DFT results

## MoN (P63/mmc), +1.2% biaxial strain in the (10-10) plane
DFT-r2SCAN results
lattice constant c: 11.53 Å
density: 8.995 g/cm³
mean distance to the nearest neighbour: 2.159 Å
shortest distance from Mo to its first shell of neighbours: 2.137 Å
longest distance from Mo to its first shell of neighbours: 2.232 Å
strain normal to the (10-10) plane: -0.763 %
experiment: unstrained MoN (phase not stated): density = 9180 kg/m³

## WN2 (P-6m2), +1.2% biaxial strain in the (10-10) plane
DFT-r2SCAN results
lattice constant c: 3.940 Å
density: 12.12 g/cm³
mean distance to the nearest neighbour: 1.651 Å
shortest distance from W to its first shell of neighbours: 2.089 Å
longest distance from W to its first shell of neighbours: 2.105 Å
strain normal to the (10-10) plane: -0.740 %
experiment: unstrained WN2 (hexagonal): density = 7700 kg/m³

## Zn4SeS2Te (I-4, tetragonal), -2% biaxial strain parallel to (100)
DFT-r2SCAN results
lattice constant c: 11.02 Å
density: 5.024 g/cm³
mean distance to the nearest neighbour: 2.380 Å
shortest distance from S to its first shell of neighbours: 2.330 Å
longest distance from S to its first shell of neighbours: 2.352 Å
strain normal to the (100) plane: 2.269 %

## Mg2Cd3SeTe4 (R3m, rhombohedral), +1.6% biaxial strain parallel to (10-10)
DFT-HSE06 results
lattice constant c: 56.47 Å
density: 4.782 g/cm³
mean distance to the nearest neighbour: 2.763 Å
shortest distance from Cd to its first shell of neighbours: 2.737 Å
longest distance from Cd to its first shell of neighbours: 2.862 Å
strain normal to the (10-10) plane: -1.514 %